formula & symmetry & system & functional & result \\
\hline
MgLa2Cu3Al4 & P-4m2, no. 115 & - & r²SCAN & length of lattice vector a 4.307 Å; unit-cell edge length c 10.71 Å; density 5.020 g/cm3; ⟨dNN⟩ 2.675 Å; smallest first-neighbour distance of aluminum 2.453 Å; longest Al–X distance (X = first-shell neighbor) 2.686 Å \\
BaCaAg2As2 & P-3m1, no. 164 & -1.5% uniaxial deformation along [11-20] & HSE & calculated minimum direct energy gap 0.494 eV; strain energy Es 2.166 meV atom⁻¹; tension-positive uniaxial stress -1.520 GPa \\
LuYTl6 & P4/mmm & +4.5% shear strain between [100] and [001] & optB88-vdW & density of states within about 0.2 eV of the Fermi energy 0.483 states/eV per atom \\
Hf3S4SeTe & P3m1 & -0.8% biaxial strain in the (0001) plane & r2SCAN+D3(BJ) & calculated band gap 0.00 eV \\